Calculated properties

[PBEsol + Boltzmann transport with a constant relaxation time] SnCdNa₂ (P6₃/mmc), r2SCAN lattice parameters and atomic positions (remark: the same calculation in r2SCAN missed its lab check on Hall coefficients for a constant mean free path; its Fermi surface is small, so slight doping could change this greatly; so anisotropic that a polycrystal's value can lie far from the mean): ordinary RH (B ∥ a, B → 0, 295 K) = -188 ×10⁻¹⁰ m³/C, ordinary weak-field Hall coefficient at 295 K with the field along the c axis (negative for electron-like carriers) = 450 ×10⁻¹⁰ m³/C, low-field ordinary Hall constant at 295 K, averaged over field directions (positive if hole-like) = 24.3 ×10⁻¹⁰ m³/C
[r2SCAN + Boltzmann transport with a constant mean free path] BaNi2Al9 (P6/mmm), r2SCAN structure (remark: this method missed its lab check; a component's sign depends on the scattering that is assumed; the bands' parts of the mean Hall coefficient nearly cancel, so unequal scattering could change even its sign): ordinary RH (B ∥ a, B → 0, 295 K) = -1.16 ×10⁻¹⁰ m³/C, ordinary weak-field Hall coefficient at 295 K with the field along the c axis (negative for electron-like carriers) = 2.77 ×10⁻¹⁰ m³/C, low-field ordinary Hall constant at 295 K, averaged over field directions (positive if hole-like) = 0.153 ×10⁻¹⁰ m³/C
[r2SCAN + Boltzmann transport with a constant relaxation time] LaRu2As2 (I4/mmm), r2SCAN structure (remark: this method missed its lab check on Hall coefficients for a constant mean free path; so anisotropic that a polycrystal's value can lie far from the mean): ordinary RH (B ∥ a, B → 0, 295 K) = 2.30 ×10⁻¹⁰ m³/C, ordinary weak-field Hall coefficient at 295 K with the field along the c axis (negative for electron-like carriers) = -4.96 ×10⁻¹⁰ m³/C, low-field ordinary Hall constant at 295 K, averaged over field directions (positive if hole-like) = -0.120 ×10⁻¹⁰ m³/C
[HSE06 + Boltzmann transport with a constant relaxation time] CuZrSi₂ (P4/nmm), r2SCAN lattice parameters and atomic positions (remark: the same calculation in r2SCAN missed its lab check on Hall coefficients for a constant mean free path): ordinary RH (B ∥ a, B → 0, 295 K) = 4.39 ×10⁻¹⁰ m³/C, ordinary weak-field Hall coefficient at 295 K with the field along the c axis (negative for electron-like carriers) = 0.726 ×10⁻¹⁰ m³/C, low-field ordinary Hall constant at 295 K, averaged over field directions (positive if hole-like) = 3.17 ×10⁻¹⁰ m³/C
[HSE06 + Boltzmann transport with a constant mean free path] TiP (titanium(III) phosphide) (P6₃/mmc), r2SCAN lattice parameters and atomic positions (remark: the same calculation in r2SCAN missed its lab check; the mean Hall coefficient's sign depends on the scattering that is assumed): ordinary RH (B ∥ a, B → 0, 295 K) = -0.123 ×10⁻¹⁰ m³/C, ordinary weak-field Hall coefficient at 295 K with the field along the c axis (negative for electron-like carriers) = -3.77 ×10⁻¹⁰ m³/C, low-field ordinary Hall constant at 295 K, averaged over field directions (positive if hole-like) = -1.34 ×10⁻¹⁰ m³/C
[HSE06 + Boltzmann transport with a constant mean free path] In₃Te₄ (R3̄m), r2SCAN lattice parameters and atomic positions (remark: the same calculation in r2SCAN missed its lab check; without dispersion, so weakly bound layers or chains may lie too far apart; so anisotropic that a polycrystal's value can lie far from the mean): ordinary RH (B ∥ a, B → 0, 295 K) = -34.2 ×10⁻¹⁰ m³/C, ordinary weak-field Hall coefficient at 295 K with the field along the c axis (negative for electron-like carriers) = -14.8 ×10⁻¹⁰ m³/C, low-field ordinary Hall constant at 295 K, averaged over field directions (positive if hole-like) = -27.7 ×10⁻¹⁰ m³/C
[r2SCAN + Boltzmann transport with a constant mean free path] TlHg₃ (Pm3̄m), r2SCAN lattice parameters and atomic positions (remark: this method missed its lab check): ordinary RH at 295 K (low-field limit, negative if electron-like) = -6.17 ×10⁻¹⁰ m³/C
[LAK + Boltzmann transport with a constant relaxation time] Mg3In (P63/mmc), r2SCAN structure (remark: the same calculation in r2SCAN missed its lab check on Hall coefficients for a constant mean free path; the mean Hall coefficient's sign depends on the scattering that is assumed): ordinary RH (B ∥ a, B → 0, 295 K) = 0.240 ×10⁻¹⁰ m³/C, ordinary weak-field Hall coefficient at 295 K with the field along the c axis (negative for electron-like carriers) = -0.184 ×10⁻¹⁰ m³/C, low-field ordinary Hall constant at 295 K, averaged over field directions (positive if hole-like) = 0.099 ×10⁻¹⁰ m³/C
[HSE06 + Boltzmann transport with a constant relaxation time] AlNiZr (P6̄2m), r2SCAN lattice parameters and atomic positions (remark: the same calculation in r2SCAN missed its lab check on Hall coefficients for a constant mean free path; so anisotropic that a polycrystal's value can lie far from the mean): ordinary RH (B ∥ a, B → 0, 295 K) = -2.37 ×10⁻¹⁰ m³/C, ordinary weak-field Hall coefficient at 295 K with the field along the c axis (negative for electron-like carriers) = 46.8 ×10⁻¹⁰ m³/C, low-field ordinary Hall constant at 295 K, averaged over field directions (positive if hole-like) = 14.0 ×10⁻¹⁰ m³/C
[r2SCAN + spin-orbit coupling + Boltzmann transport with a constant relaxation time] Nb₃S₄ (P6₃/m), r2SCAN lattice parameters and atomic positions (remark: the same calculation in r2SCAN missed its lab check on Hall coefficients for a constant mean free path; the mean Hall coefficient's sign depends on the scattering that is assumed; so anisotropic that a polycrystal's value can lie far from the mean): ordinary RH (B ∥ a, B → 0, 295 K) = -9.56 ×10⁻¹⁰ m³/C, ordinary weak-field Hall coefficient at 295 K with the field along the c axis (negative for electron-like carriers) = 7.08 ×10⁻¹⁰ m³/C, low-field ordinary Hall constant at 295 K, averaged over field directions (positive if hole-like) = -4.01 ×10⁻¹⁰ m³/C
[PBEsol + Boltzmann transport with a constant relaxation time] IrLaSi (P2₁3), r2SCAN lattice parameters and atomic positions (remark: the same calculation in r2SCAN missed its lab check on Hall coefficients for a constant mean free path): ordinary RH at 295 K (low-field limit, negative if electron-like) = 7.75 ×10⁻¹⁰ m³/C
[r2SCAN + Boltzmann transport with a constant relaxation time] NbCoSi (Pnma), r2SCAN structure, axes b < a < c (remark: this method missed its lab check on Hall coefficients for a constant mean free path; the mean Hall coefficient's sign depends on the scattering that is assumed): ordinary RH (B ∥ a, B → 0, 295 K) = -21.5 ×10⁻¹⁰ m³/C, weak-field ordinary Hall coefficient at 295 K with the magnetic field along the b axis = 1.25 ×10⁻¹⁰ m³/C, ordinary weak-field Hall coefficient at 295 K with the field along the c axis (negative for electron-like carriers) = -1.33 ×10⁻¹⁰ m³/C, low-field ordinary Hall constant at 295 K, averaged over field directions (positive if hole-like) = -7.20 ×10⁻¹⁰ m³/C